Computed values

With r2SCAN, we obtain for a Co substitutional on Hg (Co_Hg) in montroydite (mercury monoxide) (sublattice concentration 1/16) (remark: doubtful: it includes the strain energy of another functional's geometry) a substitutional energy of -0.58 eV.
Calculations on a N substitutional on Se (N_Se) (site 2 of 3) in Y₆AsSe₅ (No. 12) (sublattice concentration 1/15) with PBEsol yield a substitutional energy of 0.62 eV.